First-principles data

atomic H on acac-precovered Ir(111) (1.9 acac/nm²), 1.61 nm² cell, acac: acetylacetonate | rev-vdW-DF2 | Bader net charge Q_ads: -0.08 e | change in work function due to adsorption: 0.04 eV | highest unscaled harmonic adsorbate frequency ω_max: 2105 cm^-1
the gas-phase dissociation ZnH(NEt2)⁻ → Zn(NEt2) + H⁻ | ωB97M-V//ωB97X-D3(BJ) (remark: not checked against measurements; the ion is at best metastable) | 0 K dissociation energy: 2.41 eV
freestanding (110)-oriented rutile TiO₂ (P42/mnm) film 4 cation layers thick, 2×1 slab model with a 38 Å² cross section, 4 HF added to each of its two faces | r2SCAN on r2SCAN+rVV10 geometries (remark: not checked against measurements) | surface energy per unit area (mean of both faces, relative to the crystal and free HF at 0 K): -0.99 J/m² | binding energy per adsorbed HF relative to the pristine film (negative for favorable binding): -0.946 eV
substitutional F at the O site in low-density amorphous InGaZnO₄ (ρ = 5.24 g/cm³), on a host O site, original nearest neighbours Ga (1.86 Å), Ga (1.90 Å), Zn (2.03 Å) and Zn (2.27 Å) | r2SCAN meta-GGA (remark: a learned potential made the glass; not checked against measurements; one site in one model) | reaction energy for filling the oxygen vacancy with ½F₂ (charge state 0 → +1, Fermi level at the CBM, negative if favorable): -4.57 eV | reaction energy for filling the oxygen vacancy with ½F₂ (charge state +2 → +1, Fermi level at the CBM, negative if favorable): -3.89 eV